Computed values

Calculations on a neutral Ge antisite on the Se site (site 1 of 3) in monoclinic SnGe6Se3Te4 (space group No. 8) (56-atom cell, μi = μi(pure element)) with r2SCAN+SOC (remark: doubtful: it includes the strain energy of another functional's geometry) yield a formation energy of 1.6 eV.